DFT results

At the RPBE//rev-vdW-DF2 level, the reaction AlH3(N(CH3)3)* → AlH3* + N(CH3)3* on Ir(111) precovered with 3.1 acac per nm² (1.61 nm² cell, acac: acetylacetonate) (remark: a bond is so stretched that an adsorbate may be little more than its pieces; the layer rearranges into a higher form than its reference, and a lower one may exist; an adsorbed state may be short-lived; it may split as it lands; the layer has a lower arrangement that the search missed; the barrier may be far too high, as the path may not begin at the reactant's lowest pose; the search may have missed a lower arrangement of the layer; only an estimate, as no saddle converged) shows a reaction barrier measured from the adsorbed reactant of 0.49 eV. At the optB88-vdW//rev-vdW-DF2 level, the elementary step *HfNF<sub>3</sub> → *HfF<sub>3</sub> + *N on the Hf/N-terminated (100) facet of HfN (remark: the same calculation in rev-vdW-DF2 missed its lab check; the saddle has no imaginary mode on a rigid slab) shows a reaction barrier measured from the adsorbed reactant of 3.11 eV.